Calculated properties

Within PET-MAD, on structures that it relaxed and DFT didn't, a B2 IrGa(1 1 0) slab (remark: on (110), nearest to Ir) is found to have a dissociative adsorption energy of H₂ with fragments on neighboring sites, relaxed and evaluated with a machine-learned potential of -0.89 eV.

Within PET-MAD, on structures that it relaxed and DFT didn't, a monoclinic Ca₂Ir₂Al(1 1 -1) slab (space group C2/c) (remark: on (11−1), next to Ca and Ir) is found to have a dissociative adsorption energy of H₂ with fragments on neighboring sites, relaxed and evaluated with a machine-learned potential of -0.67 eV.

Within PET-MAD, on structures that it relaxed and DFT didn't, a cubic ScNi₄Zn(1 1 1) slab (space group F-43m) (remark: on the Zn side of (111), next to Ni and Sc) is found to have a dissociative adsorption energy of H₂ with fragments on neighboring sites, relaxed and evaluated with a machine-learned potential of -1.15 eV.

an orthorhombic MnCoB₃(1 3 1) slab (space group Cmcm) was studied in PET-MAD, on structures that it relaxed and DFT didn't (remark: on (131), next to B and Co), where its dissociative adsorption energy of H₂ with fragments on neighboring sites, relaxed and evaluated with a machine-learned potential equals -0.51 eV.

Within PET-MAD, on structures that it relaxed and DFT didn't, a monoclinic Cu₂CoO₅(1 0 -1) slab (space group C2/c) (remark: on (10−1), next to O) is found to have a dissociative adsorption energy of H₂ with fragments on neighboring sites, relaxed and evaluated with a machine-learned potential of -3.88 eV.

an orthorhombic Ni₄InSb(0 1 0) slab (space group Cmcm) was studied in PET-MAD, on structures that it relaxed and DFT didn't (remark: on (010), next to Ni), where its dissociative adsorption energy of H₂ with fragments on neighboring sites, relaxed and evaluated with a machine-learned potential equals -0.27 eV.

Within PET-MAD, on structures that it relaxed and DFT didn't, an orthorhombic SrPdIn₂(1 1 0) slab (space group Cmcm) (remark: on (110), next to In and Pd) is found to have a dissociative adsorption energy of H₂ with fragments on neighboring sites, relaxed and evaluated with a machine-learned potential of -0.21 eV.

Within PET-MAD, on structures that it relaxed and DFT didn't, an orthorhombic Ca₂MgPd₂(1 1 2) slab (space group Immm) (remark: on (112), next to Ca, Mg and Pd) is found to have a dissociative adsorption energy of H₂ with fragments on neighboring sites, relaxed and evaluated with a machine-learned potential of -0.55 eV.